Q: What does a test of r2SCAN+rVV10's magnetic order (no splitting calculated) give for AlRuO4 in No. 12?
A: The HSE06-calculated average altermagnetic (AM) splitting of opposite-spin bands is 0.000 eV.

Q: What does a test of r2SCAN+U's magnetic order (no splitting calculated) give for manganese selenite (MnSeO3) in No. 9?
A: The HSE06-calculated average altermagnetic (AM) splitting of opposite-spin bands is 0.000 eV.